DFT results

the study of doping limits (r2SCAN, against HSE06's band edges) run on InB3O6 [Ibam] finished: n-type doping limit below the conduction-band bottom = -0.05 eV
r2SCAN+rVV10 run on monoclinic AgI4LaO12 [Cc] finished: bulk modulus = 46 GPa
the study of a defect (r2SCAN+rVV10, against HSE06's band edges) run on In2SbAs [P-4m2], Si on Sb's site finished: defect's formation energy in mid-gap, under the growth that favours it = 0.83 eV
r²SCAN run on orthorhombic TaWB (tantalum tungsten boride) [Cmcm] finished: bulk modulus = 295 GPa
HSE06 run on trigonal S2Si3Te [P3m1] finished: calculated band gap = 0.16 eV
the study of adsorption in HSE06 (starting from r2SCAN's structures) run on tetragonal Pr-Ir-Zn compound PrIr2Zn9 [I41/amd], (110) slab finished: adsorption energy of OH by HSE06 = -0.93 eV, adsorption energy of Cl by HSE06 = -1.74 eV, adsorption energy of Cl less that of OH by HSE06 = -0.818 eV
r2SCAN+rVV10 run on TaNiB2 [Pnma], (201) surface, no spin finished: work function = 4.85 eV
r2SCAN, against HSE06's band edges run on ZrSiO4 [I41/amd], interstitial Na finished: defect's donor level, below the conduction-band bottom = 0.84 eV, defect's deepest level, from the nearer band edge = 0.84 eV
r²SCAN run on tetragonal Ga2AlP3 (gallium aluminum phosphide) [I-4m2] finished: net magnetic moment = 0.00 μB per atom
r²SCAN run on tetragonal FeAl3 (iron trialuminide) [P42/mnm] finished: formation energy = -0.21 eV per atom [experiment: FeAl3 (C2/m): formation enthalpy -27 kcal/mol (298 K)]
r²SCAN run on Ca3NiMnO6 [R-3c] finished: shear modulus = 80 GPa, Young's modulus = 200 GPa
r²SCAN run on ThGe2 [Cmcm], (130) surface finished: work function = 3.89 eV
r²SCAN run on monoclinic PtSnSb (platinum tin antimonide) [P2/m] finished: shear modulus = 36 GPa, Young's modulus = 96 GPa
r²SCAN run on orthorhombic CdCu2GeS2Se2 [Pmn21] finished: formation energy = -0.47 eV per atom
r²SCAN run on NaTl-type LiZn [Fd-3m] finished: bulk modulus = 47 GPa
r²SCAN run on hexagonal Sc3Mo2Si3 (scandium molybdenum silicide) [P63/mcm], (0001) slab finished: surface energy = 1.92 J/m²
r²SCAN run on Mg2GeO4 [Pnma], (201) surface finished: surface energy = 1.42 J/m²
r2SCAN+rVV10 run on Sb4Se3S3 [P21/m] finished: shear modulus = 14 GPa, Young's modulus = 36 GPa
r2SCAN+rVV10 run on tetragonal AuIn2PSe2 [I-4m2], (001) slab finished: surface energy = 0.30 J/m²
r²SCAN run on Mn8Ni9Al18Bi [C2/m], (111) surface finished: work function = 4.29 eV
r²SCAN run on monoclinic Ni-Sn compound Ni5Sn [C2/m] (remark: the magnetic order is undecided) finished: largest atomic moment = 0.50 μB, magnetisation = 0.28 T, size of the spin polarisation at Fermi level = 61 %, lead of parallel spins over the best other order = 3 meV per magnetic atom
r²SCAN run on orthorhombic Dy-Co-Ga compound Dy2Co2Ga [Immm] finished: volume = 18.5 Å³ per atom
r²SCAN run on monoclinic Hf3ZrN2 (hafnium zirconium nitride) [Pm], (10-1) slab finished: surface energy = 2.33 J/m²
r2SCAN+rVV10 run on HgCd4Te5 [I-4m2] finished: volume = 34.6 Å³ per atom